formula, system, functional, remark, result
InAlP2 (P-4m2) with 6.25% of the P sites occupied by O (1.4×10²¹ cm⁻³), "ordered alloy, periodic array of neutral dopants, at the undoped r2SCAN lattice, no spin-orbit coupling", HSE06 on r²SCAN geometries, not checked against measurements, "calculated mean energy of the in-gap dopant band (majority spin, VBM = 0) 0.62 eV; calculated lower edge of the majority-spin in-gap impurity band relative to the VBM 0.24 eV; calculated top of the majority-spin in-gap impurity band relative to the VBM 0.68 eV; fractional occupation of the majority-spin impurity band in the band gap 100 %; weight of the majority-spin in-gap impurity states on the O site 10 %; contribution of the atoms neighboring O to the majority-spin in-gap impurity band 41 %"
HfS2 (P-3m1) with V on 2.08% of the Hf sites (3.1×10²⁰ cm⁻³), "bulk layered crystal, periodic array of neutral dopants, at the undoped r2SCAN+rVV10 lattice, no spin-orbit coupling", TASK on r²SCAN+rVV10 geometries, not checked against measurements, "calculated mean energy of the in-gap dopant band (majority spin, VBM = 0) 0.63 eV; calculated lower edge of the majority-spin in-gap impurity band relative to the VBM 0.61 eV; calculated top of the majority-spin in-gap impurity band relative to the VBM 0.66 eV; fractional occupation of the majority-spin impurity band in the band gap 0.0 %; weight of the majority-spin in-gap impurity states on the V site 80 %; contribution of the atoms neighboring V to the majority-spin in-gap impurity band 12 %"
AlN (P63mc) with Ge on 6.25% of the Al sites (3.0×10²¹ cm⁻³), "periodic array of neutral dopants, at the undoped r2SCAN lattice, no spin-orbit coupling", TASK on r²SCAN geometries, not checked against measurements; its carriers are neither clearly free nor bound, "calculated mean energy of the in-gap dopant band (majority spin, VBM = 0) 4.98 eV; calculated lower edge of the majority-spin in-gap impurity band relative to the VBM 3.99 eV; calculated top of the majority-spin in-gap impurity band relative to the VBM 5.53 eV; fractional occupation of the majority-spin impurity band in the band gap 80 %; weight of the majority-spin in-gap impurity states on the Ge site 38 %; contribution of the atoms neighboring Ge to the majority-spin in-gap impurity band 50 %"
hexagonal ZnO (P63mc) with Tl substituting for 2.78% of the Zn atoms (1.2×10²¹ cm⁻³), "periodic array of neutral dopants, at the undoped r2SCAN lattice, no spin-orbit coupling", HSE06 on r²SCAN geometries, not checked against measurements; its carriers are neither clearly free nor bound, "calculated mean energy of the in-gap dopant band (majority spin, VBM = 0) 2.12 eV; calculated lower edge of the majority-spin in-gap impurity band relative to the VBM 1.62 eV; calculated top of the majority-spin in-gap impurity band relative to the VBM 2.22 eV; fractional occupation of the majority-spin impurity band in the band gap 100 %; weight of the majority-spin in-gap impurity states on the Tl site 34 %; contribution of the atoms neighboring Tl to the majority-spin in-gap impurity band 42 %"